Calculated properties

PBEsol run on SrSbO2Cl in Cmcm finished: electron effective mass = 0.69 m₀
PBEsol run on Au3NbS3Te in R3m finished: electron effective mass = 0.26 m₀
r2SCAN run on pseudocubic Si3P4 in P-43m finished: electron effective mass = 0.38 m₀
PBEsol run on CaBeSi in F-43m finished: electron effective mass = 0.36 m₀
SOGGA11 run on Ca4NBiTe in Cmcm finished: electron effective mass = 0.29 m₀
r2SCAN run on CaMgSn2O6 in Imm2 finished: electron effective mass = 0.33 m₀
r2SCAN run on AgInSTe in I2_12_12_1 finished: electron effective mass = 0.09 m₀
r2SCAN+D3(BJ) run on LaYLuAlO6 in R3 (remark: doubtful) finished: electron effective mass = 1.42 m₀
PBEsol run on Rb3K2AgO2Te in P-4m2 finished: electron effective mass = 0.52 m₀
vdW-DF2 run on Sc2SSeTe in P21/m finished: electron effective mass = 0.98 m₀
TASK run on Al2Ga4PAs5 in Pmm2 (remark: doubtful) finished: electron effective mass = 0.20 m₀
HSE06 run on BaTaN3 in Cmcm (remark: doubtful) finished: electron effective mass = 0.52 m₀
r2SCAN run on ZrSi3C4 in R3m finished: electron effective mass = 0.59 m₀
vdW-DF2 run on Hg2SbPO4I2 in Pm finished: electron effective mass = 0.86 m₀
WC run on KIrSe2 in R-3m finished: electron effective mass = 0.30 m₀
PBEsol run on Ba2O2Te in C2/m finished: electron effective mass = 0.40 m₀
rMGGAC run on MgCdHgS3 in Imm2 finished: electron effective mass = 0.22 m₀
PBEsol run on LiTlBr2 in Cmcm finished: electron effective mass = 0.47 m₀
WC run on Rb3TaSe2Po2 in Fmm2 finished: electron effective mass = 0.90 m₀
MN15-L run on HgSiPH in P3m1 finished: electron effective mass = 0.22 m₀
MS1 run on SnZnSeTe in P6_3mc (remark: doubtful) finished: electron effective mass = 0.32 m₀
MGGAC run on ordered In0.2Al0.8P0.4As0.6 in R3m finished: electron effective mass = 0.34 m₀
MS0 run on Al4GeSb2Te in I-42m (remark: doubtful) finished: electron effective mass = 0.27 m₀
r2SCAN run on YIn2GaO6 in P-6m2 finished: electron effective mass = 0.25 m₀